DFT results

ilmenite-type MgSnO3 (space group R-3), ion: O, by: vacancy, charge: 0, directions: 1 / a learned potential (on structures that it relaxed and DFT didn't) / migration barrier for O by vacancies in a neutral cell along the easiest path, by a learned potential: 2.98 eV